Computed values

- Al1 As3 B2 (Imm2, No. 44): vdW-DF longitudinal sound speed in the polycrystalline material 6.622 km s⁻¹, S-wave velocity of the polycrystalline material 4.149 km s⁻¹, elastic Debye temperature θ_D 521.7 K
- ordered HgTe0.25Se0.75 (P-43m, No. 215): PBEsol longitudinal sound speed in the polycrystalline material 2.895 km s⁻¹, S-wave velocity of the polycrystalline material 1.308 km s⁻¹, elastic Debye temperature θ_D 140.8 K
- ordered Mg0.75Hg0.25 (Pm-3m, No. 221): PET-OMat-S (machine-learned potential) longitudinal sound speed in the polycrystalline material 3.377 km s⁻¹, S-wave velocity of the polycrystalline material 1.615 km s⁻¹, elastic Debye temperature θ_D 194.9 K
- Al1 Ga1 In1 P3 (Cm, No. 8): PBEsol longitudinal sound speed in the polycrystalline material 5.928 km s⁻¹, S-wave velocity of the polycrystalline material 3.319 km s⁻¹, elastic Debye temperature θ_D 393.6 K